HSE06 run on Au2Sr6N3Cl in P-3m1 finished: calculated band gap = 1.3 eV
r²SCAN run on Ti4TaRh5 intermetallic in P4/mmm finished: permittivity at 633 nm (ε1) = 0.56, permittivity at 633 nm (ε2) = 23